First-principles data

compound & space group & case & method & remark & energy of formation [eV per atom] \\
\hline
bismuth disulfide & P2$_1$, #4 & - & r2SCAN+rVV10 & - & -0.4 \\
Sc$_{0.733}$Ti$_{0.267}$N & Fm-3m, #225 & randomly substituted solid solution & DFT-r2SCAN & Its Ti was calculated without spin, though such an ion may have a moment. In our three tests the state with spin was the lower, so these values may be a wrong state's & -2.1 \\